* gaseous AlHCl, name: chlorohydridoaluminium: ωB97X-D3(BJ) zero-point energy 0.182 eV
* a Si vacancy near the interface of Si4O5N2 on Si(001), 8.9 Å into the Si from interface 2, at a site bonded to 4 Si, Fermi level at the VBM of Si, against Si: r2SCAN (remark: one site in one model; a nearby site is lower; a lower state of another sort isn't counted; not checked against measurements) formation energy (charge +1) 4.06 eV, formation energy (charge -1) 4.53 eV
* amorphous oxide with a metal composition of In:Ga:Zn = 2:1:1, O atom (bonded to 1 In, 1 Ga and 1 Zn; 3.11 Å from the defect) at an O vacancy holding one H (charge +1; as H on metal; the missing O was bonded to 3 In and 1 Zn; nearest metals In at 1.9 Å, In at 2.2 Å, In at 2.3 Å, Ga at 3.5 Å and Zn at 3.5 Å): r2SCAN (remark: such values missed their lab check; a learned potential made the glass; includes a lasting rearrangement of the glass) quadrupole coupling C_Q of ¹⁷O 5.13 MHz, field-gradient asymmetry η 0.78
* GaAs(110) with one OH on each top Ga and one H on each top As, with adsorbed NH3, coverage 0.74 per nm², reacted: NH4 (with H from the surface, unbound): RPBE-D3//r2SCAN+rVV10 (remark: not checked against measurements; the surface is metastable, as it has a lower form; other products may be lower) reactive adsorption energy from the gas (negative if exothermic) -1.15 eV
* the gas-phase ion-pair formation e⁻ + NiBr2 → NiBr⁺ + Br⁻ + e⁻: r2SCAN-D4//ωB97X-D3(BJ) (remark: not checked against measurements; a ground state's spin is unsure) thermochemical threshold energy at 0 K 8.94 eV
* Mo3CoB3 [Cmcm, #63], crystal structure from r²SCAN, cell edges a, b, c in order of increasing length: HSE06 + Boltzmann transport with a constant mean free path (remark: the same calculation in r2SCAN missed its lab check) apparent carrier density from the size of the mean Hall coefficient at 295 K 2.77 ×10²² cm⁻³, Hall mobility at 295 K per nm of mean free path 1.31 cm²/(V s)
* isolated system of one neutral titanium atom and one neutral iodine atom, lowest electronic state found, classical scattering, repulsive part of the potential, vs. center-of-mass energy: scalar-relativistic r2SCAN (remark: not checked against measurements) momentum-transfer cross section (at 100 eV) 4.85 Å², momentum-transfer cross section (at 300 eV) 2.93 Å², momentum-transfer cross section (at 1000 eV) 1.48 Å², momentum-transfer cross section (at 3000 eV) 0.756 Å²
* monoclinic ZrO2 [P21/c], Si on Zr's site next to interstitial H, charge -1, atom: O with 3 Zr at 2.08 to 2.13 Å, 2.1 Å from the defect: r2SCAN ΔSCF (remark: such values missed their lab check) core-level O 1s binding-energy shift (relative to the same site in the perfect crystal) -0.83 eV, core-level O 1s binding-energy shift (relative to the mean over O's sites in the perfect crystal) -0.60 eV, initial-state part of the O 1s shift (relative to the same site in the perfect crystal) -0.77 eV, final-state (screening) part of the O 1s shift (relative to the same site in the perfect crystal) -0.06 eV